DFT results

Calculations on NiCuS2 (P-4m2) with SCAN+rVV10 yield a heat of formation of -0.24 eV/atom.
With OFR2, we obtain for MgPt2Ga (P4/mmm) a heat of formation of -0.77 eV/atom.
Calculations on HfZnCuAl (F-43m) with DFT-LDA yield a heat of formation of -0.24 eV/atom.
With HSE06 hybrid DFT, we obtain for MoWPt8 (P4/m) a heat of formation of -0.32 eV/atom.
Calculations on NbZr3Ti2N6 (P-3m1) with r2SCAN meta-GGA yield a heat of formation of -1.77 eV/atom.
With DFT (PBEsol), we obtain for Rb3AgI4 (Cmmm) a heat of formation of -1.25 eV/atom.
With AM05, we obtain for Ge2Si3 (P6_3/mmc) a heat of formation of 0.29 eV/atom.
Calculations on CaLaAu2As2 (P-3m1) with r2SCAN-L yield a heat of formation of -0.95 eV/atom.
Calculations on MgGa2Zn2 (I4/mmm) with MACE-MPA-0 (machine-learned potential) yield a heat of formation of -0.03 eV/atom.
Calculations on Pb2Sn2Se2TeS (Pmm2) with vdW-DF2 yield a heat of formation of -0.53 eV/atom.
With AM05, we obtain for Sr3Ag2Cd2P4 (P-3m1) a heat of formation of -0.73 eV/atom.
Calculations on Pb4SSeTe2 (R3m) with DFT-LDA yield a heat of formation of -0.32 eV/atom.
With MS-B86bl, we obtain for Pd3FeCu2 (P4/mmm) a heat of formation of -0.15 eV/atom.
With r2SCAN meta-GGA, we obtain for Rb2TlPO4 (Imm2) a heat of formation of -2.12 eV/atom.
Calculations on La2CdCuSi2 (P-6m2) with DFT-LDA yield a heat of formation of -0.54 eV/atom.
With DFT (PBEsol), we obtain for LaScN2 (P3m1) a heat of formation of -1.54 eV/atom.